amorphous HfO2 bearing 6.7 fluorine atoms per square nanometer, surface Hf atom (bonded to 5 O and F, and to Cl of the adsorbate; 3.4 Å below the adsorbate-free surface's top heavy atom) beside intact adsorbed TaCl5, surface concentration Γ = 0.84 nm⁻²
functional: PBEsol ΔSCF on r2SCAN+rVV10 geometries
remark: its lab check passed, but had no case like this; one small patch, and a learned potential made the glass; the surface is metastable, as it has a lower form; its calibration, in a metal, may not carry over; less sure for a transition metal in a compound
Hf 4f7/2 BE (vs. E_vac of the adsorbate-free surface, one-point calibration to experiment): 22.05 eV